Computed values

PET-OMat-S (machine-learned potential) run on Mn5 Ti3 V4 Zr4 (space group I4mm) finished: E_f = 0.0 eV/atom
r2SCAN run on Cu1 Fe2 Zr3 (space group Cmmm) finished: E_f = 0.0 eV/atom
RPA@r²SCAN run on Al1 B1 N1 P1 (space group C2/m) finished: E_f = -0.7 eV/atom
PBEsol run on Bi2 In9 Sn1 (space group P4/mmm) finished: E_f = 0.0 eV/atom
PBEsol run on Co1 Sc2 Sn1 (space group P4/mmm) finished: E_f = -0.5 eV/atom
WC run on CaNa2I4 (space group C2/m) (remark: doubtful: it includes the strain energy of another functional's geometry) finished: E_f = -1.6 eV/atom
PET-OMAD-S+D3(BJ) (machine-learned potential) run on C10H10AuN2Se8 (space group P-1) finished: E_f = 0.1 eV/atom
PBEsol run on Al5 As3 P4 Sb2 (space group R3m) finished: E_f = -0.2 eV/atom